RbBaMn4As4 in P4/mmm
functional: DFT (r2SCAN)
shear modulus: 22 GPa
Young's modulus: 55 GPa